First-principles data

Y₂H₂Te₃Se [Pm] / DFT (LDA) (remark: doubtful: it includes the strain energy of another functional's geometry) / mixing energy relative to YHSe₂ and YHTe₂ in the P21/m structure 13.10 meV/atom